DFT results

With r2SCAN+rVV10, we obtain for a free-standing (100) slab of tetragonal (P42/nmc) HfO2 with 8 cation layers (indexed on a 3.6 × 3.6 × 5.2 Å cell, at +3% biaxial strain, bare) (remark: not checked against measurements; the film left that phase as it relaxed, and what it became depends on the search) a mean cation Bader charge in cation layer 1 (counted from the surface, mean of both faces) of 2.61 e, a mean cation Bader charge in cation layer 2 (counted from the surface, mean of both faces) of 2.63 e, a mean cation Bader charge in cation layer 3 (counted from the surface, mean of both faces) of 2.64 e and a mean cation Bader charge in cation layer 4 (counted from the surface, mean of both faces) of 2.65 e.
Calculations on a free-standing (011) film of 8 cation layers cut from polar orthorhombic (Pca21) ZrO2 (polar axis c, 1×2 cell, with 3 × (OH⁻ added on the positive face and H⁺ added on the negative face) per 76 Å² cell) with r2SCAN+rVV10 (remark: not checked against measurements; it may have no barrier to the lower form; only metastable) yield a mean cation Bader charge in cation layer 1 (counted from the polarization's positive face) of 2.62 e, a mean cation Bader charge in cation layer 2 (counted from the polarization's positive face) of 2.68 e, a mean cation Bader charge in cation layer 3 (counted from the polarization's positive face) of 2.68 e, a mean cation Bader charge in cation layer 4 (counted from the polarization's positive face) of 2.68 e, a mean cation Bader charge in cation layer 5 (counted from the polarization's positive face) of 2.68 e and a mean cation Bader charge in cation layer 6 (counted from the polarization's positive face) of 2.67 e.
With r2SCAN+rVV10, we obtain for a free-standing (100) slab of tetragonal (P42/nmc) Hf0.5Zr0.5O2 with 8 cation layers (indexed on a 3.6 × 3.6 × 5.2 Å cell, Hf and Zr in alternate planes, with 1 H2O taken up on each face per 37 Å² cell) (remark: not checked against measurements; it may have no barrier to the lower form; sensitive to the arrangement of H; only metastable) a mean cation Bader charge in cation layer 1 (counted from the face with the higher vacuum level) of 2.63 e, a mean cation Bader charge in cation layer 2 (counted from the face with the higher vacuum level) of 2.66 e, a mean cation Bader charge in cation layer 3 (counted from the face with the higher vacuum level) of 2.68 e, a mean cation Bader charge in cation layer 4 (counted from the face with the higher vacuum level) of 2.68 e, a mean cation Bader charge in cation layer 5 (counted from the face with the higher vacuum level) of 2.69 e and a mean cation Bader charge in cation layer 6 (counted from the face with the higher vacuum level) of 2.67 e.
With r2SCAN+rVV10, we obtain for a free-standing rutile (P42/mnm) SnO2(001) slab with 11 cation layers (bare) (remark: not checked against measurements) a mean cation Bader charge in cation layer 1 (counted from the surface, mean of both faces) of 2.35 e, a mean cation Bader charge in cation layer 2 (counted from the surface, mean of both faces) of 2.58 e, a mean cation Bader charge in cation layer 3 (counted from the surface, mean of both faces) of 2.60 e, a mean cation Bader charge in cation layer 4 (counted from the surface, mean of both faces) of 2.59 e, a mean cation Bader charge in cation layer 5 (counted from the surface, mean of both faces) of 2.60 e and a mean cation Bader charge in cation layer 6 (counted from the surface, mean of both faces) of 2.60 e.
Calculations on a freestanding (11-20)-oriented α-Al2O3 (corundum structure, R-3c) film 8 cation layers thick (indexed on a 4.8 × 4.8 × 13.0 Å cell, bare) with r2SCAN+rVV10 (remark: not checked against measurements) yield a mean cation Bader charge in cation layer 1 (counted from the surface, mean of both faces) of 2.50 e, a mean cation Bader charge in cation layer 2 (counted from the surface, mean of both faces) of 2.52 e, a mean cation Bader charge in cation layer 3 (counted from the surface, mean of both faces) of 2.52 e and a mean cation Bader charge in cation layer 4 (counted from the surface, mean of both faces) of 2.52 e.
With r2SCAN+rVV10, we obtain for a free-standing rutile (P42/mnm) TiO2(101) slab with 2 cation layers (bare) (remark: not checked against measurements) a mean cation Bader charge in cation layer 1 (counted from the surface, mean of both faces) of 2.28 e.